r2SCAN (on a learned potential's structure, mesh ang: 32) run on C-doped Σ3(112) Mo grain boundary (dopant at interstitial site 2, small-volume Mo site vacant, 2-fold supercell) finished: segregation energy per defect = -1.25 eV
PET-MAD (a learned potential) run on Σ19(331) boundary in copper with sulfur segregated to interstitial position 1 (2-fold cell) finished: segregation energy per defect = -0.869 eV, excess volume = 0.774 Å
PET-MAD (a learned potential) run on 2-fold supercell of the (101̄2) ruthenium grain boundary with sulfur in interstice 2 and the host atom removed from the spacious site finished: segregation energy per defect = -1.16 eV, boundary energy = 0.707 J/m², excess volume = 0.579 Å
PET-MAD (a learned potential) run on a Σ11(332) grain boundary in Cu with its roomy atom taken out, in a 2-fold cell finished: segregation energy per defect = 0.0414 eV, boundary energy = 1.10 J/m², excess volume = 0.405 Å